At the WC level, layered hexagonal AlN (remark: doubtful: it includes the strain energy of another functional's geometry) shows a ΔE relative to the WZ phase of 98.12 meV per atom.